Simulation summary

crystal & system & theory & highest harmonic wavenumber [cm-1] \\
\hline
NbOF$_4$(H$_2$O)⁻ (aq) & dist. oct., spin mult. 1 & B3LYP-D4/C-PCM with no outer waters & 3833 \\
aqueous [In(C2H5O7P2)(OH)(H2O)3]⁻ & octahedral, singlet, ligand bound by 2 phosphoryl O, protonated at alcohol O and phosphoryl O; ligand, in any protonation state: 1-hydroxyethane-1,1-diphosphonate & B3LYP-D4/C-PCM with no outer waters & 3812 \\
[Ce(H$_3$SiO$_4$)(OH)(H$_2$O)$_6$]+ in water & square antiprismatic, doublet, ligand bound by 1 O, protonated at O ×3; ligand, in any protonation state: silicate & B3LYP-D4/C-PCM with no outer waters & 3842 \\
aqueous [RuO3(OH)(H2O)] & trigonal bipyramidal, doublet & B3LYP-D4/C-PCM with no outer waters & 3800 \\
[In(C$_4$H$_5$O$_4$)(OH)(H$_2$O)$_4$]+ in water & octahedral, singlet, ligand bound by 1 carboxyl O, protonated at carboxyl O; ligand, in any protonation state: succinate & B3LYP-D4/C-PCM with no outer waters & 3800 \\
aqueous [Cu(N2H4)(H2O)5]²⁺ & octahedral, doublet, ligand bound by 1 amine N; ligand, in any protonation state: hydrazine & B3LYP-D4/C-PCM with no outer waters & 3841 \\
aqueous [Al(C6H8N3O2)(H2O)3]²⁺ & octahedral, singlet, ligand bound by 1 amine N, 1 carboxyl O and 1 ring N, protonated at ring N; ligand, in any protonation state: L-histidinate & B3LYP-D4/C-PCM with no outer waters & 3800 \\
[Co(SO$_3$)(H$_2$O)$_5$] dissolved in water & octahedral, quartet, ligand bound by 1 O; ligand, in any protonation state: sulfite & B3LYP-D4/C-PCM with no outer waters & 3828 \\
[Ti(NH$_3$)(H$_2$O)$_5$]³⁺ complex in water & octahedrally coordinated, doublet spin state & B3LYP-D4/C-PCM with no outer waters & 3809 \\
[WO(H$_2$PO$_4$)$_2$(OH)$_2$(H$_2$O)] dissolved in water & distorted octahedral, singlet, ligand bound by 2 phosphoryl O, protonated at phosphoryl O ×4; ligand, in any protonation state: phosphate & B3LYP-D4/C-PCM with no outer waters & 3777 \\
aqueous [BaF(H2O)7]⁺ & distorted dodecahedral, singlet & B3LYP-D4/C-PCM with no outer waters & 3848 \\
[TiCl$_3$(H$_2$O)$_3$]+ in water & six-coordinate octahedral, total spin 0 & B3LYP-D4/C-PCM with no outer waters & 3794 \\